{"compound": "Ir", "space_group": "Fm3̄m, #225", "system": "interstitial F (Fᵢ), ground-state configuration, F adjacent to 4 Ir", "method": "DFT-r2SCAN", "F LVM energy (lowest of 3 modes, fixed host) [meV]": 61, "ħω_2 of F in the frozen host (ω_1 ≤ ω_2 ≤ ω_3) [meV]": 61, "highest of the three localised-mode energies of fluorine (frozen host) [meV]": 61}
{"compound": "TiSi₂", "space_group": "Cmcm, #63", "system": "F trapped at a vacancy of Ti, F with 1 Si in its coordination shell, host Si pushed out of the lattice sites", "method": "DFT-r2SCAN", "F LVM energy (lowest of 3 modes, fixed host) [meV]": 33, "ħω_2 of F in the frozen host (ω_1 ≤ ω_2 ≤ ω_3) [meV]": 37, "highest of the three localised-mode energies of fluorine (frozen host) [meV]": 56}